{"formula": "CrRbSe₂", "sg": "C2/c", "xc": "SCAN0", "largest single-site spin moment (m_max) [μB]": 2.798}
{"formula": "CdMoF6", "sg": "R-3", "case": "+1.6% biaxial strain in the (0001) plane, other dimensions held", "xc": "DFT-PBEsol", "largest single-site spin moment (m_max) [μB]": 1.226}
{"formula": "VMgO₃", "sg": "Cmcm", "case": "-2% biaxial strain in the (010) plane", "xc": "OFR2", "largest single-site spin moment (m_max) [μB]": 0.987, "median of the optical transition energies [eV]": 6.920}
{"formula": "CrO (chromium(II) oxide)", "sg": "P4₂/mmc", "case": "-2.4% biaxial strain in the (001) plane", "xc": "DFT (LDA)", "largest single-site spin moment (m_max) [μB]": 2.398, "E_strain [meV/atom]": 4.738, "average in-plane stress (tensile positive) [GPa]": -3.209}